First-principles data

When trigonal Br1 Fe1 Y1 (P$\bar{3}$m1, no. 164) is calculated with PBEsol+DMFT at 600 K, paramagnetic, the mass enhancement by DMFT is 1.7, the electronic heat capacity coefficient γ by DMFT, per formula unit is 13.1 mJ/(mol K²), the largest instantaneous local moment along one axis by DMFT is 1.88 μB, the paramagnet's largest lasting local moment along one axis by DMFT is 0.7 μB and the paramagnet's gap by DMFT is 0.0 eV.
We ran PBEsol+DMFT at 600 K with a fixed double counting, paramagnetic on LaCu3Ga4O12 (C2/m) (double counting: fixed, kelvin: 600) and found that its mass enhancement by DMFT is 2.2, its electronic heat capacity coefficient γ by DMFT, per formula unit is 43.0 mJ/(mol K²), its paramagnet's largest lasting local moment along one axis by DMFT is 0.6 μB and its largest instantaneous local moment along one axis by DMFT is 1.01 μB.